Computed values

1. α-Al₂O₃, As substituting for Al, charge -3, spin 1/2, about C1 symmetry, nucleus: O with 3 Al at 1.77 to 1.91 Å and 1 As at 2.01 Å, 2.01 Å from the atom with the most spin: r²SCAN on HSE06 geometries (remark: this charge is never the stable one; in a test radical the isotropic part was over 25% off the all-electron value) isotropic ¹⁷O hyperfine coupling a -30.4 MHz, axial ¹⁷O hyperfine coupling b (A∥ = a + 2b) -8.15 MHz